the aqueous cleavage of the Si-N bond of Si(NH2)F2-N(SiH3)2 (a cluster model of silicon nitride) by HF with HCl, 3 further explicit waters, etchant at 1 mol/L, its parts already together, associative path / r²SCAN-D4/SMD//B3LYP-D4 (remark: this method missed its lab check) / ΔG(INT4) vs. separated reactants (adduct, 25 °C) -75.2 kJ/mol / relative Gibbs energy of the post-reaction complex (25 °C, separated reactants as zero) -84.4 kJ/mol
Si nitride Si-N scission by H<sub>3</sub>PO<sub>4</sub> (Si(NH<sub>2</sub>)<sub>2</sub>(OH)-NHSiH<sub>3</sub> cluster, aqueous phase), 4 further explicit waters, etchant at 1 mol/L, associative path / ωB97M-V/C-PCM//B3LYP-D4 (remark: this method missed its lab check) / ΔG(INT4) vs. separated reactants (adduct, 25 °C) -41.2 kJ/mol / free energy ΔG of the fifth activated complex (2 hydrogen transfers) relative to the separate reactants at 25 °C -16.9 kJ/mol / relative free energy ΔG of the adduct IM5 at 25 °C (separated reactants taken as zero) -67.7 kJ/mol / relative free energy of TS6 (Si-N scission, 25 °C, isolated reactants = 0) -35.3 kJ/mol / relative Gibbs energy of the post-reaction complex (25 °C, separated reactants as zero) -88.7 kJ/mol